GLLB-SC predicts that Ba2SiTeSe3 (P21/m, monoclinic) has a conduction-band effective mass of 0.63 m0. HSE06 predicts that ordered Cs0.5Na0.5MgSb0.75As0.25 (I4mm, tetragonal) has a conduction-band effective mass of 0.18 m0. PBEsol gives MnCdTe2 (Cm, monoclinic) (-2% isotropic strain within the (001) plane) a conduction-band effective mass of 1.22 m0. EV93 predicts that C6H5FN2 (P-1, triclinic) (at 4 GPa) (remark: doubtful) has a conduction-band effective mass of 5.12 m0. r2SCAN+rVV10 predicts that Be2BO3H (R-3c) (+1.5% biaxial strain in the (0001) plane) has a conduction-band effective mass of 1.34 m0. N12 predicts that C6H5N3OS (P21, monoclinic) (at 6 GPa) (remark: doubtful) has a conduction-band effective mass of 6.63 m0. PBEsol gives HfZnCu2S4 (I-4, tetragonal) a conduction-band effective mass of 0.57 m0. LAK predicts that CrKTeO6 (P312, trigonal) (at 5 GPa) has a conduction-band effective mass of 3.81 m0. WC gives MgAg2SiO4 (I-4, tetragonal) (at 4 GPa) a conduction-band effective mass of 0.36 m0. PBEsol gives Ba3Sr2CdO6 (C2) a conduction-band effective mass of 0.36 m0. PBEsol gives HfO2 (Pbcn, orthorhombic) a conduction-band effective mass of 0.97 m0. r2SCAN+D3(BJ) predicts that Ga2STe2 (C2/m, monoclinic) has a conduction-band effective mass of 0.30 m0. HSE06 gives ordered SrSi0.5Ge0.5H6 (R-3m, rhombohedral) ((0001)-plane biaxial strain: +2.4%, cell clamped out of plane) a conduction-band effective mass of 0.32 m0. PBEsol predicts that ZrLiNaF6 (P312, trigonal) (remark: doubtful) has a conduction-band effective mass of 5.71 m0. r2SCAN+rVV10 gives ordered SnSe1.25S0.75 (Pm, monoclinic) (remark: doubtful) a conduction-band effective mass of 0.48 m0. HSE06 predicts that AuCdF5 (P-1, triclinic) (-2.25% isotropic strain within the (001) plane) has a conduction-band effective mass of 2.02 m0.